Calculated properties

α-cristobalite SiO₂(101) with a single-silanol density of 4.9 nm⁻², band of the Si-O stretch of OH bonded to Si (mixed with the motion of the slab's own bonds; bend of OH bonded to Si; the higher in wavenumber of 2 such; 7 modes per cell) at the reacting site before the step Zr-O-H* + HfCl4 → Zr-O-HfCl3* + HCl (earlier: ZrCl4 binds at O-H and loses Cl as HCl, then H2O replaces the grafted group's Cl with OH, releasing HCl (three times)), in-plane cell area of 1.6 nm² by GGA-PBEsol (remark: such values missed their lab check in r2SCAN+rVV10) → harmonic vibrational frequency (intensity-weighted average) 939 1/cm
monoclinic HfO₂ (P2₁/c, #14), Ba_Hf–Ti_Hf complex, -3 charge state, S = 1/2, symmetry close to C1 by DD-PBE0 on HSE06 geometries → net spin magnetization summed over all Ba sites 0.00 electrons, net spin magnetization summed over all Hf sites 0.02 electrons, net spin magnetization summed over all O sites 0.08 electrons, net spin magnetization summed over all Ti sites 0.90 electrons